Simulation summary

compound; space group; system; method; remark; result
perovskite SrZrO3 with 1 Y for Zr and 1 F for O in 8 formula units; -; lowest arrangement found, stress-free, space group P1; r2SCAN+rVV10; not checked against measurements; "maximum displacement d_max of O from its ideal site 0.65 angstrom; maximum displacement d_max of F from its ideal site 0.62 angstrom"
In-Ga-Zn oxide (amorphous, 1:2:1 metal atomic ratio); -; "Ga atom (neighbours O at 1.86, 1.87 and 1.90 Å; H at 1.56 Å; nearest metal Ga at 2.99 Å; 1.56 Å from the defect) at interstitial H (charge -1; as H on metal; nearest metals Ga at 1.6 Å, Zn at 2.2 Å, Zn at 2.6 Å, Ga at 3.1 Å and Ga at 3.2 Å)"; LAK ΔSCF on r2SCAN geometries; "not checked against measurements; a learned potential made the glass; usually not the lowest form at this charge; includes a lasting rearrangement of the glass; without the cell's charged background, about 0.2 eV higher per unit of positive charge"; ΔBE(Ga 2p) relative to the Ga mean in the defect-free film -0.21 eV
dissociation of adsorbed IrCl(CO)₃ into adsorbed IrCl(CO)₂ and CO on the Al/Ir-terminated IrAl(110) surface bearing 5.9 Cl atoms per nm²; -; 1.02 nm² cell; rev-vdW-DF2; "the surface itself rearranges; the layer rearranges into a higher form than its reference, and a lower one may exist; further bonds break past the saddle"; "transition-state Ir–C bond length for the bond being broken 2.75 angstrom; magnitude of the TS imaginary frequency with the slab atoms held fixed 27 cm⁻¹; Q_ads^TS (Bader, net) -1.15 e; ZPE correction to Ea,fwd -0.02 eV"
Mo(110) with O occupying threefold hollows at half-monolayer coverage, (2×1); -; band of the N-H stretch of NH bonded to two Mo and N (one mode per cell) at the reacting site after the step N2H4 → NHNH2* + H* (N2H4 dissociates at a bond to H), 1.1 nm² cell; DFT (PBEsol); the product may have lower forms; average bond length for the stretching mode 1.031 angstrom
β-Si3N4; P63/m; Ge on Si's site next to P on Si's site, charge 0, spin 1/2, about C1 symmetry, nucleus: N with 1 P at 1.57 Å, 1 Si at 1.72 Å and 1 Ge at 2.02 Å, 2.02 Å from the atom with the most spin; PBEsol on HSE06 geometries; this charge is never the stable one; "isotropic ¹⁴N hfcc 107 MHz; dipolar hyperfine coupling T of ¹⁴N (A∥ = A_iso + 2T) 4.90 MHz; ¹⁴N quadrupole coupling constant e²qQ/h -2.33 MHz; atomic spin population (Voronoi partitioning) 0.145 electrons"
Si2CN4; Aea2; In on C's site; DD-RSH-CAM; -; "nearest-neighbor In-N distance (charge state -3) 1.97 angstrom; Δr(In) from the lattice site, q = -3 1.16 angstrom; nearest-neighbor In-N distance (charge state -5) 2.01 angstrom; Δr(In) from the lattice site, q = -5 1.37 angstrom"
hexagonal ruthenium (Ru); P6₃/mmc, No. 194; substitutional-interstitial Al-O pair (Al on the Ru site), 96-site supercell, 1.75 Å apart, sharing no host neighbours, O beside 3 Ru; PBEsol on rescaled r2SCAN geometries; not checked against measurements; binding energy Eb (positive values indicate an attractive interaction) 0.845 eV
am-InGaZnO₄; -; "O atom (bonded to 1 In and 2 Zn; 2.97 Å from the defect) at an O vacancy with one H 2.2 Å away (charge -1; as H on metal; the missing O was bonded to 1 In, 1 Ga and 1 Zn; the metals nearest to the vacant site are In at 1.6 Å, Ga at 1.7 Å, Zn at 2.5 Å, Zn at 2.7 Å and Ga at 3.7 Å)"; LAK on r2SCAN geometries; "such values missed their lab check; a learned potential made the glass; metals trap two of the electrons, and in HSE06 such forms are almost never as stable as charge +1; the sign means little, as η is near 1"; NQCC C_Q for ¹⁷O 4.47 MHz
elementary step Mo(NH₃)I₂* → MoI₂* + NH₃* on the Mo/N termination of β-Mo₂N(001); -; -; optB88-vdW//rev-vdW-DF2; "this method puts whole depositions too far uphill; the program warned about an electronic state"; energy of reaction with all species adsorbed separately -0.11 eV
a-In-Ga-O (cation ratio In:Ga = 1:2); -; In atom (bonded to 5 O at 2.00 to 2.36 Å), defect-free, quenched sample 6; HSE06 on r2SCAN geometries; "such values missed their lab check, which had only other elements; a learned potential made the glass"; ¹¹⁵In C_Q -319 MHz
a-Ga-Zn-O (cation ratio Ga:Zn = 1:1); -; Zn atom (bonded to 4 O at 1.93 to 2.00 Å), defect-free, quenched sample 8; DFT (r2SCAN); "such values missed their lab check; a learned potential made the glass"; "⁶⁷Zn NQCC (C_Q) 16.7 MHz; asymmetry parameter of the nuclear quadrupole interaction 0.81"
diamond cubic silicon; -; indium–gold complex (InSi–AuSi), charge -1, spin 1/2, about Cs symmetry, nucleus: Si with 3 Si at 2.32 to 2.36 Å and 1 Au at 2.38 Å, with the most spin, mean of 2 alike; hybrid DFT (HSE06); -; "atomic spin population (Voronoi partitioning) 0.186 electrons; local s-channel spin population (PAW-sphere projection) 0.012 electrons; l = 1 component of the spin population in the atom's PAW sphere 0.070 electrons; d-projected spin magnetization within the atom's PAW sphere 0.001 electrons"
Na₂Si₂O₅ in non-crystalline form; -; reaction Na-O + H2 → Na-H + H-O of one molecule with one Na-O bond, at one 2.24 Å bond picked as typical, with the attacked Na bonded to 5 O, and the leaving O to 1 Si and 3 Na at angles of 86°, 116° and 120° to the bond; r2SCAN on r2SCAN+rVV10 geometries; "barely checked against measurements; a learned potential made the glass; other bonds change too; probably about 0.2 eV too low, to judge by coupled cluster on molecules; the search is unsure in glasses with a metal; the attacked bond doesn't fully break; includes a lasting rearrangement of the glass"; ETS (vs. free gas + empty glass) 1.67 eV
N_O in amorphous In-Zn oxide (In:Zn = 5:1); -; at an O site originally bonded to In at 2.05 Å, In at 2.09 Å, In at 2.09 Å; DD-PBE0; "a learned potential made the glass; not checked against measurements, and a related check on crystals missed; a single hole may be bound too weakly; one site in one model; may include the glass's own relaxation; includes a lasting rearrangement of the glass"; effective electron–electron correlation energy U -0.75 eV
2H-aluminum nitride; -; silicon–calcium complex (SiAl–CaAl), charge +1, spin 1/2, about C1 symmetry, nucleus: Si with 4 N at 1.72 to 1.79 Å, part of the defect, 5.26 Å from the atom with the most spin; r2SCAN on HSE06 geometries; the isotropic part lacks core polarization; "²⁹Si isotropic hyperfine coupling constant 0.08 MHz; b(²⁹Si) (A∥ = a + 2b) -0.12 MHz"
dimerized (100) surface of Si₀.₅Ge₀.₅ with (2×1) periodicity and one hydrogen atom adsorbed on each dimer atom; -; "surface Ge atom (bonded to H and 2 Ge, and to S of the adsorbate; 0.1 Å above the adsorbate-free surface's top heavy atom) beside adsorbed atomic S, coverage 0.82 per nm²"; HSE06 ΔSCF on r2SCAN+rVV10 geometries; "its lab check passed, but had no case like this; one random arrangement of the alloy; a 3p hole stands in for the 3d one; a bond of the surface opens"; "Ge 3d5/2 binding energy (referenced to the vacuum level of the adsorbate-free surface, calibrated to one measured line) 34.39 eV; Ge 3d5/2 relative binding energy (substrate line set to zero) 0.71 eV"